crystal & space group & theory & result \\
\hline
HgCdSe2 & Cm & r2SCAN+rVV10 & elastic stiffness constant C$_{44}$ 11.7 GPa; elastic stiffness constant C$_{55}$ 16.3 GPa; elastic stiffness constant C$_{66}$ 11.1 GPa; elastic stiffness constant C$_{15}$ 6.3 GPa; elastic stiffness constant C$_{25}$ -3.0 GPa; elastic stiffness constant C$_{35}$ -0.9 GPa \\
PdRhTiSe$_4$ & Cm, no. 8 & r2SCAN meta-GGA & elastic stiffness constant C$_{44}$ 40.1 GPa; elastic stiffness constant C$_{55}$ 38.7 GPa; elastic stiffness constant C$_{66}$ 1.3 GPa; elastic stiffness constant C$_{15}$ -5.2 GPa; elastic stiffness constant C$_{25}$ 9.6 GPa; elastic stiffness constant C$_{35}$ 6.0 GPa \\
NbVCr & Imma & r2SCAN meta-GGA & elastic stiffness constant C$_{11}$ 324 GPa; elastic stiffness constant C$_{12}$ 139 GPa; elastic stiffness constant C$_{13}$ 143 GPa; elastic stiffness constant C$_{22}$ 310 GPa; elastic stiffness constant C$_{23}$ 154 GPa; elastic stiffness constant C$_{33}$ 298 GPa \\
Sc$_2$CO & C2/c, no. 15 & r2SCAN meta-GGA & elastic stiffness constant C$_{11}$ 371 GPa; elastic stiffness constant C$_{12}$ 74.4 GPa; elastic stiffness constant C$_{13}$ 92.2 GPa; elastic stiffness constant C$_{22}$ 374 GPa; elastic stiffness constant C$_{23}$ 93.0 GPa; elastic stiffness constant C$_{33}$ 312 GPa \\